DFT results

1. α-quartz GeO2 (#152), pair made of Hf incorporated on the Ge sublattice and Al incorporated on the Ge sublattice, charge 0, spin 1/2, about C1 symmetry, nucleus: Ge with 4 O at 1.73 to 1.75 Å, 3.62 Å from the atom with the most spin: DD-PBE0 on HSE06 geometries (remark: HSE06, which gave the structure, may spread the hole too far; the sign means little, as η is near 1) e²qQ/h of ⁷³Ge 12.4 MHz